Formula; Space group; System; Theory; Remark; Result
potassium zinc fluoride K3ZnF6; P-1; (001)-plane biaxial strain: +3%, cell clamped out of plane; PBEsol; doubtful: a missing or small moment may come from starting with too little spin, or none; density of states N(E) averaged over approximately EF ± 0.2 eV 1.041 states/eV per atom
Ta-Rh-Ga compound TaRh2Ga; P4/mmm; -; PBEsol; -; "C13 182.5 GPa; C33 349.7 GPa; C44 128.4 GPa; ħω_p (directional average) 6.120 eV; in-plane Drude plasma frequency 6.108 eV; free-carrier plasma energy in the c direction 6.145 eV"